DFT results

wurtzite ZnO with Na on 25% of the cation sites and Al on 25% of the cation sites, stress-free, one quasi-random Zn24Na12Al12O48 cell by LDA (remark: the same calculation in HSE06 missed its lab check) => calculated band gap (counting any defect levels) 0.74 eV
surface reaction CCCHO(ads) + O(ads) → CCCO(ads) + OH(ads) on Rh(100) by optB88-vdW//rev-vdW-DF2 (remark: not checked against measurements) => reaction energy (each species adsorbed separately) 0.04 eV
C [Fd-3m], interstitial C, net spin 1 μB at charge +1 and 0 μB at charge 0 by r²SCAN (remark: the spin is unsure; may be a broken-symmetry spin state; this method missed its lab check) => transition level above valence band (+1/0) 0.58 eV, transition level below conduction band (+1/0) 3.78 eV
first transition state in the aqueous oxidation of the Si-H bond of SiH(GeH3)2-H (a cluster model of SiGe) by H2O2 with NH3, 3 further explicit waters, etchant at 1 mol/L, its parts already together, multistep oxidation; at this point: Si-O forms and H transfer by ωB97M-V/SMD//B3LYP-D4 => Si-H Wiberg bond order (bond to the leaving group) 0.94, intrinsic atomic orbital charge on the central Si 0.37 e, intrinsic atomic orbital charge on the leaving H -0.14 e, Si-O Wiberg bond order (forming bond) 0.17
m-ZrO2, N(O) center, O site with Zr coordination number 3 and average bond distance 2.09 Å, supercell moment 1 μB for charge +2, 0 μB for charge +1, metastable atomic arrangement for charge +2 by DD-r²SCAN (remark: one charge is never the lowest (negative U); the host also self-traps holes; such values missed their lab check) => vertical emission energy if radiative (hole capture at charge +1) 0.74 eV, vertical photoionization energy (hole release from charge +2) 3.44 eV
periclase (MgO), Ti(Mg) center, M_tot = 0 μ_B at q = +2, M_tot = 1 μ_B at q = +1 by r²SCAN (remark: this method missed its lab check) => transition level above valence band (+2/+1) 2.59 eV, transition level below conduction band (+2/+1) 3.10 eV
Sb_Nb substitutional defect in amorphous NbN, sample mean, one value per site by PBEsol on r²SCAN geometries (remark: not checked against measurements; a learned potential made the glass; sites were chosen for an easy hop of the host's atom) => binding energy to a neighbouring Nb vacancy (positive if they attract) 0.31 eV
Ru(MeCp)2 adsorbed on Ru(0001) precovered with 7.5 NH per nm², supercell area of 1.59 nm² by rev-vdW-DF2 (remark: this method missed its lab check on clean surfaces; the layer has a lower arrangement that the search missed; it binds differently on the clean surface) => change in adsorption energy from the clean surface (positive if weaker) 0.37 eV
ordered Hf0.5Zr0.5O2 [Pc], (V(O) + V(O)) complex, on the O site with 2 Hf + 1 Zr neighbours at a mean 2.11 Å and the O site with 2 Hf + 2 Zr neighbours at a mean 2.19 Å, net spin 1 μB at charge -1 and 0 μB at charge -2, metastable configuration at charge -1 by HSE06 (remark: one charge is never the lowest (negative U); such barriers missed their lab check, and real ones can be far lower) => classical capture barrier from the configuration-coordinate curves (electron capture at charge -1) 0.00 eV, Marcus capture barrier (electron capture at charge -1) 0.00 eV
orthorhombic MoO3, Al(Mo) center by r²SCAN+rVV10 (remark: this charge state isn't settled) => distance from the Al atom to its nearest neighbour, O (charge +1) 1.78 Å, displacement of the Al atom from the lattice site (charge +1) 0.64 Å, distance from the Al atom to its nearest neighbour, O (charge 0) 1.81 Å, displacement of the Al atom from the lattice site (charge 0) 0.62 Å, distance from the Al atom to its nearest neighbour, O (charge -1) 1.79 Å, displacement of the Al atom from the lattice site (charge -1) 0.47 Å
fluorine-terminated m-HfO2(001) with a bridging F density of 7.6 nm⁻², F atom (in ClF2; bonded to Cl; F-Cl 1.65 Å) of reacted ClF3 (split into ClF2 (on O) and F (on Hf)), surface coverage 0.95 nm⁻² by r²SCAN ΔSCF on r²SCAN+rVV10 geometries (remark: not checked against measurements; one of several forms of this termination; the surface is metastable, as it has a lower form; other products may be lower; less sure, as electrons probably drifted into a level that the hole pulls down) => core-level F 1s binding-energy shift (relative to F bonded to Cl in gaseous ClF3, a mean over 3 such atoms) -0.59 eV, final-state (screening) part of the F 1s shift (relative to F bonded to Cl in gaseous ClF3, a mean over 3 such atoms) -1.75 eV
In [I4/mmm], body-centered tetragonal, relaxed shear in the (011)[1-11] system by r²SCAN (remark: in r2SCAN the structure is unstable, or nearly so, even before it's strained) => strain energy (at 7.9% shear strain) 1.9 meV/atom, strain energy (at 8.8% shear strain) 2.2 meV/atom, strain energy (at 10.5% shear strain) 2.6 meV/atom
elementary step Cu(dmap)2* → Cu(CH3N(CH3)CH2C(CH3)O)(dmap)* + H* over Al-terminated θ-phase CuAl2(001) carrying 2.7 C2H5 nm⁻², 1.83 nm² cell, dmap: 1-dimethylamino-2-propoxide by optB88-vdW//rev-vdW-DF2 (remark: the same calculation in rev-vdW-DF2 missed its lab check on clean surfaces' barriers; the clean surface was searched harder than the layer; further bonds break past the saddle) => energy of the transition state less that on the clean surface, both relative to the gas 0.00 eV
wurtzite AlN, (Hf(Al) + V(Al)) complex, charge +1, spin 3/2, about Cs symmetry, nucleus: Al with 4 N at 1.87 to 1.89 Å, 1.89 Å from the atom with the most spin, mean of 2 alike by HSE06 (remark: the ground state is unsure; the isotropic part lacks core polarization) => isotropic ²⁷Al hyperfine coupling a -8.45 MHz, axial ²⁷Al hyperfine coupling b (A∥ = a + 2b) 0.47 MHz
amorphous In-Ga-O with In:Ga = 1:1, O atom (bonded to 3 In and 1 Ga; 3.31 Å from the defect) at an O vacancy holding one H (charge -1; as H on metal; the missing O was bonded to 2 In and 2 Ga; nearest metals Ga at 1.9 Å, In at 2.1 Å, In at 2.2 Å, Ga at 2.3 Å and Ga at 3.6 Å) by HSE06 on r²SCAN geometries (remark: such values missed their lab check; a learned potential made the glass; metals trap two of the electrons, and in HSE06 such forms are almost never as stable as charge +1) => quadrupole coupling C_Q of ¹⁷O -2.03 MHz
β-Ga2O3 [C2/m], N on O's site next to interstitial H, on the O site with 3 Ga neighbours at a mean 1.87 Å, net spin 1 μB at charge +1 and 0 μB at charge 0, in a metastable form at charge 0 by r²SCAN (remark: one charge is never the lowest (negative U); the host also self-traps holes; such energies were too low in their lab check) => vertical emission energy if radiative (hole capture at charge 0) 0.80 eV, vertical photoionization energy (hole release from charge +1) 2.85 eV
LaCl(NiPr2) + Cl⁺ + 2e⁻ channel in the electron ionization of gas-phase LaCl2(NiPr2) by PBE0-D3(BJ)//ωB97X-D3(BJ) (remark: not checked against measurements) => thermochemical threshold energy at 0 K 18.26 eV
interstitial H in amorphous Sn-Zn oxide (Sn:Zn = 1:1) by HSE06 (relaxed in HSE06) (remark: a learned potential made the glass; not checked against measurements; in r2SCAN it would probably ionise first at some sites) => standard deviation over sites of the lowest single-hop barrier (charge -1, H moves among the metals) 0.47 eV
amorphous Si3N4 bearing fluorine and NH in a rearranged geometry, one impact of a neutral 15 eV Ar atom, straight down the normal, aimed 1.77 Å off the H atom sitting 0.7 Å above the top and 1.30 Å off the N atom at the top, slab at 0 K, depth measured downward from the host's highest atom, negative above by r²SCAN molecular dynamics (remark: one trajectory, not a mean; a learned potential made the glass) => gain in potential energy (at 236.8 fs) 4.32 eV
alpha-Al2O3, (Ge(Al) + Zn(Al)) complex, most favourable atomic arrangement for each defect charge by DD-r²SCAN (remark: its two charges lie on unlike sites or axes; not checked against measurements) => transition level above valence band (+1/0) 1.15 eV, pressure coefficient of the transition level's height above the valence band (+1/0) 4 meV/GPa, pressure coefficient of the transition level's depth below the conduction band (+1/0) 47 meV/GPa
single W adatom on Cu(100) with 0.25 ML Pt substituted into the top layer by transition-state theory on r²SCAN+rVV10 (remark: not checked against measurements; a lower route may have been missed; a lower site may have been missed; the adatom is metastable, as it's lower once it enters or rearranges the surface; functionals disagree on its spin; the added element's arrangement is assumed; the prefactor is assumed, and may be tenfold off) => rate per path of exchange with a surface atom (25 °C) 120000 s⁻¹, rate per path of exchange with a surface atom (100 °C) 5.2e+06 s⁻¹, rate per path of exchange with a surface atom (250 °C) 4.3e+08 s⁻¹, rate per path of exchange with a surface atom (400 °C) 5.3e+09 s⁻¹
amorphous In-Zn-O with In:Zn = 1:3, O atom (bonded to 1 In and 3 Zn; 2.67 Å from the defect) at an O vacancy holding one H (charge -1; as H on metal; the missing O was bonded to 1 In and 3 Zn; nearest metals Zn at 1.9 Å, Zn at 2.0 Å, Zn at 2.1 Å, In at 2.2 Å and Zn at 3.1 Å) by r²SCAN (remark: such values missed their lab check; a learned potential made the glass; it may ionize in a larger cell; metals trap two of the electrons, and in HSE06 such forms are almost never as stable as charge +1) => quadrupole coupling C_Q of ¹⁷O 3.09 MHz, field-gradient asymmetry η 0.23
SiH2Cl2 adsorbed on bare Re(0001), coverage 0.95 per nm², intact by r²SCAN+rVV10 (remark: partly dissociated, with a bond stretched by over 18%; at best metastable, as a reacted form is lower in r2SCAN+rVV10) => net Bader charge on the adsorbate -0.43 e, work function change on adsorption -0.03 eV
clean CoSi2(111) with the surface stacking sequence Si/Co/Si, intact adsorbed benzotriazole, surface coverage 0.91 nm⁻² by r²SCAN on r²SCAN+rVV10 geometries => work function with the adsorbate 3.44 eV